## Cu2CaSiTe4 [Fmm2]
HSE06 hybrid DFT results
remark: doubtful
hole mass (harmonic mean over directions): 0.499 m_e